DFT results

compound, symmetry, case, functional, remark, result
Fe₃CoNi, R3m, -, PBEsol, not the ground state, elastic constant C13 62.14 GPa; elastic constant C33 396.1 GPa; elastic constant C44 36.77 GPa; largest spin moment on one atom 2.245 μB; Poisson's ratio (Hill average) 0.320; longitudinal speed of sound in a polycrystal 4.960 km/s
Ba₂MoO₄, I4/mmm, -, PBEsol, -, density of states within about 0.4 eV of the Fermi level 0.389 states/eV per atom
TiAu3Zn2, P4/mmm, "Cu substituting for Zn, 1 in 8", PET-OMat-S (machine-learned potential), -, substitution energy 0.30 eV
Zr₄I₄Br₃Cl, P1, -, HSE06+D3(BJ), -, formation energy -1.52 eV per atom
zirconium germanate (ZrGeO₄), I4₁/amd, "(110) face, 7.1 Å film", r2SCAN+rVV10, -, surface energy 1.49 J/m²
Pd4NiPt4, I4/mmm, -, r2SCAN, doubtful, energy of mixing from Pd4Ni5 and Pd4Pt5 in the I4/mmm structure -25.00 meV/atom
Cd3PbS4, Pm-3m, -, HSE06, -, density of states within about 0.4 eV of the Fermi level 0.077 states/eV per atom
UOs₂Si₂, Fmmm, "Si-site Sb, 1 in 16", PBEsol, -, density of states within about 0.4 eV of the Fermi level 1.232 states/eV per atom; net spin moment of the cell 0.021 μB; largest spin moment on one atom 1.569 μB
FeRh2Al8, Immm, -, PBEsol, not the ground state, density of states within about 0.4 eV of the Fermi level 0.286 states/eV per atom; spin polarisation near the Fermi level 7.11 %; shear modulus (Hill average) 74.67 GPa; Young's modulus (Hill average) 189.9 GPa; largest spin moment on one atom 0.997 μB; Poisson's ratio (Hill average) 0.272
Te₃As₄, R3̄m, "neutral vacancy on the As sublattice (6-fold site), 49-atom cell", r2SCAN+SOC, doubtful, density of states within about 0.4 eV of the Fermi level 0.278 states/eV per atom
ordered Sr₀.₅Ca₀.₅Ag, P4/mmm, -, HSE06, -, density of states within about 0.2 eV of the Fermi level 0.695 states/eV per atom; mean Fermi velocity 5.624 10⁵ m/s
TiNb2Al9, Fmmm, "Ge substituting for Al (site 4 of 4), 1 in 27", PBEsol, -, density of states within about 0.4 eV of the Fermi level 0.262 states/eV per atom